DFT results

| Crystal | System | Theory | Remark | Result |
|---|---|---|---|---|
| SiI₂(ads) → SiI(ads) + I(ads) on the Mo(111) surface | - | RPBE//rev-vdW-DF2 | the path may rise further; only an estimate, as no saddle converged; a reactant or product has no intact minimum; further bonds break past the saddle | intrinsic activation energy of the surface step, from the adsorbed reactant 0.01 eV; apparent activation energy relative to the gas-phase reactant -3.10 eV |
| the reaction CHCHO* → CHCO* + H* on Cu(111) | - | r2SCAN+rVV10//rev-vdW-DF2 | the same calculation in rev-vdW-DF2 missed its lab check | intrinsic activation energy of the surface step, from the adsorbed reactant 1.04 eV |
| reaction AlH3(N(CH3)3)* → AlH2(N(CH3)3)* + H* on Al/Ni-terminated NiAl(110) precovered with 1.8 (Cp) per nm² | lateral cell area: 1.64 nm² | RPBE//rev-vdW-DF2 | - | intrinsic activation energy of the surface step, from the adsorbed reactant 0.16 eV; apparent activation energy relative to the gas-phase reactant -0.63 eV |
| surface reaction CH₃CHCH₂N(CH₃)CH₃_ads → CH₃CCH₂N(CH₃)CH₃_ads + H_ads on NiSi(111), Ni/Si termination | - | optB88-vdW//rev-vdW-DF2 | the same calculation in rev-vdW-DF2 missed its lab check | intrinsic activation energy of the surface step, from the adsorbed reactant 1.33 eV |
| the reaction N(CH3)3* → CH3N(CH2)CH3* + H* on Ni-terminated δ-Ni2Si(100) (axes b < a < c) | - | RPBE//rev-vdW-DF2 | - | intrinsic activation energy of the surface step, from the adsorbed reactant 1.23 eV; apparent activation energy relative to the gas-phase reactant 0.65 eV |
| the reaction CHCC* → CCC* + H* on Si-terminated TaSi2(10-12) | - | RPBE//rev-vdW-DF2 | the surface itself rearranges | intrinsic activation energy of the surface step, from the adsorbed reactant 1.32 eV |
| surface reaction CH₃O_ads → HCHO_ads + H_ads on CoSi₂(110), Co/Si termination | - | RPBE//rev-vdW-DF2 | the barrier may be too low, as DFT didn't follow the whole path | intrinsic activation energy of the surface step, from the adsorbed reactant 1.31 eV |
| bond scission of adsorbed CHCN that gives CH* and CN* on the Si-terminated (111) surface of NiSi₂ | - | r2SCAN+rVV10//rev-vdW-DF2 | the same calculation in rev-vdW-DF2 missed its lab check | intrinsic activation energy of the surface step, from the adsorbed reactant 1.98 eV |
| reaction chd* → cyclo[CH2CHCHCHCHCH]* + H* on Si-terminated C49-TiSi2(021) (axes a < c < b) | chd: 1,3-cyclohexadiene | optB88-vdW//rev-vdW-DF2 | the same calculation in rev-vdW-DF2 missed its lab check | intrinsic activation energy of the surface step, from the adsorbed reactant 0.97 eV; apparent activation energy relative to the gas-phase reactant -0.35 eV |
| the reaction BOC(CF3)(CHC(CF3)(O))* → hfac* + B* on Rh(211) | hfac: hexafluoroacetylacetonate | rev-vdW-DF2 | this method missed its lab check; the barrier may be too low, as DFT didn't follow the whole path | intrinsic activation energy of the surface step, from the adsorbed reactant 1.45 eV |
| reaction Ti(N(CH3)2)2N* → Ti(N(CH3)2)N* + N(CH3)2* on N/Ti-terminated TiN(100) | - | rev-vdW-DF2 | this method missed its lab check | intrinsic activation energy of the surface step, from the adsorbed reactant 1.92 eV |
| CH₃NH(ads) → CH₃N(ads) + H(ads) on the Ni(111) surface | - | r2SCAN+rVV10//rev-vdW-DF2 | the same calculation in rev-vdW-DF2 missed its lab check | intrinsic activation energy of the surface step, from the adsorbed reactant 0.68 eV |
| elementary step SiCl₃N(CH₃)₂* → N(CH₃)₂* + SiCl₃* on Si-terminated RhSi(011) in the MnP structure (b < a < c setting) | - | RPBE//rev-vdW-DF2 | further bonds break past the saddle; the reactant is unbound in this method, so this means little | intrinsic activation energy of the surface step, from the adsorbed reactant 0.72 eV |
| the reaction Ir(PF3)3* → Ir(PF3)2* + PF3* on Al/Ir-terminated IrAl(110) | - | RPBE//rev-vdW-DF2 | a lower path, on which other bonds change too, may exist | intrinsic activation energy of the surface step, from the adsorbed reactant 0.63 eV |
| surface reaction AlF₃_ads → AlF₂_ads + F_ads on CoAl(110), Al/Co termination | - | r2SCAN+rVV10//rev-vdW-DF2 | the same calculation in rev-vdW-DF2 missed its lab check; the slab's lower magnetic state isn't used | intrinsic activation energy of the surface step, from the adsorbed reactant 0.54 eV; apparent activation energy relative to the gas-phase reactant -1.51 eV |
| surface reaction AlH(CH₃)Br_ads → Al(CH₃)Br_ads + H_ads on Al₃Sc(111), Al/Sc termination | - | rev-vdW-DF2 | this method missed its lab check | intrinsic activation energy of the surface step, from the adsorbed reactant 0.01 eV; apparent activation energy relative to the gas-phase reactant -1.78 eV |
| CH₂CHCCH(ads) → CH₂CHCC(ads) + H(ads) on the Ru(10-15) surface | - | r2SCAN+rVV10//rev-vdW-DF2 | the same calculation in rev-vdW-DF2 missed its lab check | intrinsic activation energy of the surface step, from the adsorbed reactant 0.18 eV; apparent activation energy relative to the gas-phase reactant -4.42 eV |
| dissociation step Mo(NH)(CO)₂(ad) → Mo(CO)₂(ad) + NH(ad) on β-Mo₂N(001) with mixed Mo/N termination | - | r2SCAN+rVV10//rev-vdW-DF2 | the same calculation in rev-vdW-DF2 missed its lab check | intrinsic activation energy of the surface step, from the adsorbed reactant 0.79 eV |
| CH₃CH₂C(O)CHCCC(ads) → CH₃CHC(O)CHCCC(ads) + H(ads) on the Ir(211) surface | - | r2SCAN+rVV10//rev-vdW-DF2 | the same calculation in rev-vdW-DF2 missed its lab check | intrinsic activation energy of the surface step, from the adsorbed reactant 0.51 eV |
| the reaction Ta(NH3)F5* → Ta(NH3)F4* + F* on N-terminated ε-TaN(10-11) | - | rev-vdW-DF2 | this method missed its lab check | intrinsic activation energy of the surface step, from the adsorbed reactant 0.27 eV |
| CHCH₂OH(ads) → CCH₂OH(ads) + H(ads) on the Co(0001) surface | - | rev-vdW-DF2 | this method missed its lab check | intrinsic activation energy of the surface step, from the adsorbed reactant 0.24 eV |
| reaction SiCH3* → CH3* + Si* on Si-terminated hexagonal MoSi2(10-11) | - | r2SCAN+rVV10//rev-vdW-DF2 | the same calculation in rev-vdW-DF2 missed its lab check | intrinsic activation energy of the surface step, from the adsorbed reactant 1.64 eV |
| bond scission of adsorbed SiCl₃N(CH₃)₂ that gives N(CH₃)₂* and SiCl₃* on the Si-terminated (110) surface of Mo₅Si₃ | - | r2SCAN+rVV10//rev-vdW-DF2 | the same calculation in rev-vdW-DF2 missed its lab check; only an estimate, as no saddle converged; further bonds break past the saddle | intrinsic activation energy of the surface step, from the adsorbed reactant 0.57 eV; apparent activation energy relative to the gas-phase reactant -0.05 eV |
| the reaction N2* → 2 N* on Si-terminated NbSi2(10-12) | - | RPBE//rev-vdW-DF2 | - | intrinsic activation energy of the surface step, from the adsorbed reactant 1.04 eV; apparent activation energy relative to the gas-phase reactant 1.00 eV |